Computed values

r2SCAN+rVV10 with HSE06 band edges predicts that hydrogen in an interstitial position (H_{i}) in Ba4Bi2O in I4mm (in the growth regime where the defect forms most readily) has a formation energy with Fermi level at valence band top (charge +1) of 0.90 eV and a formation energy with Fermi level at valence band top (charge -1) of 1.54 eV.

r2SCAN+rVV10 with HSE06 band edges gives a phosphorus dopant on a selenium site (PSe) in GeAsSe in Pnna a transition level above valence band (+1/0) of 0.58 eV, a transition level below conduction band (+1/0) of 1.69 eV, a transition level above valence band (0/-1) of 1.06 eV and a transition level below conduction band (0/-1) of 1.20 eV.

r2SCAN predicts that a (10-10)-oriented LaPd5 surface in P6/mmm (LaPd termination above Pd) has a work function of 3.09 eV.

r2SCAN+U+rVV10 gives PaTiCl6 in C2/m a layer electron affinity of 4.17 eV, a layer net moment of 3 μB per formula unit, a layer thickness between outermost nuclei of 3.59 Å, a layer spacing in the crystal of 5.50 Å and a shortest contact between layers of 3.69 Å.

r2SCAN with HSE06 band edges gives a nickel dopant on a vanadium site (Ni_{V}) in AlVO4 in C2/m (remark: further charges may be stable) a zero phonon line (hole capture at charge -2) of 2.21 eV, a relaxation energy (hole capture at charge -2) of 0.57 eV, a mean phonon energy (hole capture at charge -2) of 85 meV, a lower bound on the Huang Rhys factor (hole capture at charge -2) of 6.7, a classical barrier to nonradiative capture (hole capture at charge -2) of 1.18 eV and an emission peak if radiative (hole capture at charge -2) of 1.64 eV.

HSE06 predicts that Li on Mg's site in Ba2Mg3F10 in C2/m (site 4i at 0.32 0 0.98) (remark: further charges may be stable) has a transition level above valence band (0/-1) of 1.36 eV and a transition level below conduction band (0/-1) of 8.13 eV.

r2SCAN predicts that a (20-1)-oriented Cs2PaF7 surface in C2/c (F termination above F) has an outer atoms move out from slab middle (F) of -0.30 Å.

r2SCAN+rVV10 with HSE06 band edges gives a selenium dopant on a tellurium site (SeTe) in Ga2Te5 in I4/m (Wyckoff site 8h, x = 0.19, y = 0.33, z = 0, growth conditions giving the lowest defect formation energy) a formation energy with Fermi level at valence band top (charge 0) of 0.16 eV.

r2SCAN gives a neutral strontium vacancy defect (VSr) in Sr7Nb6O21 in R-3 (lattice site 3a (0 0 0), μ_Sr at the Sr-rich limit) a unrelaxed formation energy of 3.88 eV and a change of net moment of 0.0 μB.

HSE06 gives N on O's site in CaH2P2O7 in C2/c (site 4e at 0 0.53 0.25) a transition level above valence band (+3/+2) of 0.71 eV, a transition level below conduction band (+3/+2) of 6.99 eV, a transition level above valence band (0/-1) of 2.66 eV and a transition level below conduction band (0/-1) of 5.04 eV.

r2SCAN predicts that the (100) surface of GdSnO in P4/nmm (ending in GdSnO over GdSnO) has an outer atoms move out from slab middle (Gd) of -0.16 Å, an outer atoms move out from slab middle (Sn) of -0.43 Å and an outer atoms move out from slab middle (O) of 0.01 Å.

r2SCAN predicts that a (101)-oriented BaCr2As2 surface in I4/mmm (a half-occupied layer of Ba termination above Cr) has an outer atoms move out from slab middle (Ba) of -0.31 Å.

r2SCAN predicts that a neutral aluminum vacancy defect (VAl) in YScZnAl in F-43m (μ_Al at the Al-rich limit) has a unrelaxed formation energy of 2.01 eV and a change of net moment of 0.0 μB.

r2SCAN predicts that the (001) surface of Sc2Mg2AgAu2Zn in P-4m2 (ending in AgAu over ScMg) has a work function of 4.24 eV.

HSE06 predicts that a (100)-oriented Zn4BeS5 surface in I-4m2 (Zn4BeS5 termination above Zn4BeS5, from the bulk band edges) has an ionization potential of 6.76 eV.

r2SCAN predicts that a dilute Ta solute in MnFeGe in P-3m1 (remark: it replaces Mn; with a chemical potential of -0.34 eV for the replaced atom) has a heat of solution from its element of -0.33 eV.

r2SCAN gives a (111)-oriented MgCu2 Laves phase surface (3 Cu termination above Mg) a work function of 4.45 eV.

r2SCAN+rVV10 predicts that Ba6PtAs2 in C2/m has a layer thickness between outermost nuclei of 3.59 Å, a layer spacing in the crystal of 7.86 Å and a shortest contact between layers of 5.14 Å.

r2SCAN predicts that the (103) surface of alpha-ZnP2 in P43212 (ending in P over Zn) has a work function of 5.10 eV.

r2SCAN with HSE06 band edges gives N vacancy in Mg2PN3 in Cmc21 (site 8b at 0.14 0.2 0.55) (remark: further charges may be stable) a unpaired electrons (charge +2) of 1, a unpaired electrons (charge +1) of 0.00, a unpaired electrons (charge 0) of 1, a unpaired electrons (charge -1) of 0.00, a unpaired electrons (charge -2) of 1 and a unpaired electrons (charge -3) of 0.00.

r2SCAN with HSE06 band edges predicts that a native zinc interstitial (Zn_{i}) in Mg3ZnO4 in Cm (remark: further charges may be stable) has a transition level above valence band (+2/+1) of 3.87 eV, a transition level below conduction band (+2/+1) of 0.45 eV, a transition level above valence band (+1/0) of 4.32 eV and a transition level below conduction band (+1/0) of 0.00 eV.

r2SCAN+rVV10 gives a (112)-oriented Sr5Sb3F surface in I4/mcm (Sb termination above Sr and, on the other side, 2 Sr termination above Sr) a mean surface energy of 0.72 J/m², an empty surface states below conduction bottom of 0.30 eV and a mean tensile surface stress averaged over directions of 0.3 N/m.

HSE06 gives an indium dopant on a cadmium site (InCd) in Na14Cd2O9 in P-3 a transition level above valence band (+1/0) of 2.79 eV and a transition level below conduction band (+1/0) of 0.09 eV.

r2SCAN+rVV10 predicts that a randomly substituted solid solution of HgMgTe (Hg content 62.9%) in F-43m has a volume of 34.2 Å³ per atom.